First-principles data

rhombohedral ordered Mg0.125Zn0.875O (R3m, No. 160), neutral oxygen vacancy (VO) (site 2 of 8), 48-atom cell | HSE06 | calculated widest gap near the Fermi level: 1.884 eV | calculated gap between filled and empty levels: 1.884 eV
cubic Nb3Rh (Pm-3n, No. 223), lithium atom occupying a rhodium lattice site (LiRh), 1 in 8 | rev-vdW-DF2 | density of states within about 0.4 eV of the Fermi level: 0.938 states/eV per atom
AuIn6Bi2 (P2/m) | r²SCAN | formation energy: -0.1 eV per atom
tetragonal BaMgCu (P4/nmm, No. 129), neutral magnesium vacancy (VMg), 24-atom cell, from the pure elements | r²SCAN | formation energy: 1.1 eV
tetragonal BaPtGa3 (I4mm, No. 107), neutral gallium vacancy (VGa) (4-fold site), 25-atom cell, from the pure elements | MS0 (remark: doubtful: it includes the strain energy of another functional's geometry) | formation energy: 1.5 eV
tetragonal Nb2PdSi2 (P4/mbm, No. 127) | r²SCAN | density of states within about 0.2 eV of the Fermi level: 0.536 states/eV per atom
PdAu2Sn6 (C2/m), (100) surface, 5.0 Å film | HSE12s (remark: doubtful: it includes the strain energy of another functional's geometry) | surface energy: 0.6 J/m²
rhombohedral IrRh4 (R-3m, No. 166) | HSE06 | calculated band gap: 0.0 eV
tetragonal IrCuZnGa(100) surface (I-4m2, No. 119), 3.8 Å film | r²SCAN | mean distance to the nearest neighbour: 2.475 Å | distance between the film's outermost nuclei: 2.566 Å | shortest distance between two atoms: 2.446 Å
Cr4Fe8AlGa3 (P-43m) | r²SCAN | formation energy: 0.1 eV per atom
orthorhombic Cu8Au (Immm, No. 71) | BEEF-vdW | density of states within about 0.4 eV of the Fermi level: 0.283 states/eV per atom
orthorhombic Ni2AgSn (Ama2, No. 40) | PET-OMat-S (machine-learned potential) | bulk modulus: 128 GPa
thortveitite-type In2Ge2O7, tellurium atom occupying a germanium lattice site (TeGe), 1 in 6 | r²SCAN | substitution energy: 3.6 eV
cubic HfFeRhIn (F-43m, No. 216), neutral hafnium-on-indium antisite defect (HfIn), 32-atom cell | PBEsol | density of states within about 0.4 eV of the Fermi level: 0.507 states/eV per atom
trigonal IrSn (P-3m1, No. 164), nickel atom occupying a tin lattice site (NiSn), 1 in 18 | HSE06 (remark: doubtful) | substitution energy: 3.1 eV
hexagonal Hf4ZrAl (P-6, No. 174) | RPA@r2SCAN | energy of mixing from Hf5Al and Zr5Al in the P-62m structure: 2.864 meV/atom